Calculated properties

C14H16F2O2 in P-1 by HSE06 => calculated least direct gap 5.37 eV, calculated band gap with spin-orbit coupling 5.29 eV
Ti4RhPd in Cmmm by r2SCAN => absorption of a small sphere in water (400 to 700 nm) 14 μm²/μm³, absorption of a small sphere in water (700 to 1350 nm) 4.1 μm²/μm³
CrPSe$_{2}$S$_{2}$ in C2/m by r2SCAN+rVV10 => net magnetic moment 0.0 μB/atom
Ce4N2S3 in C2/m by r2SCAN => nearest neighbours (Ce–N) 2.24 Å, nearest neighbours (Ce–S) 2.88 Å
Li6Ac2O5(O2) in P-1 by r2SCAN => mean electron effective mass 1.50 m_e
Ba$_{3}$LaIrO$_{6}$ in R$\bar{3}$c by r2SCAN => bulk modulus 104 GPa
Sr$_{2}$MgIn$_{4}$Ga$_{3}$ in P$\bar{4}$m2 by r2SCAN => field gradient Vzz (Sr) 2.06 ×10²¹ V/m², field gradient's asymmetry (Sr) 0.96, quadrupole coupling size (Sr) 15.2 MHz, highest NQR line (Sr) 2.33 MHz, field gradient Vzz (Mg) -1.44 ×10²¹ V/m², field gradient's asymmetry (Mg) 0.00
CsNaNiH$_{6}$ in P312 by r2SCAN + SOC => r2SCAN gap with the coupling 4.02 eV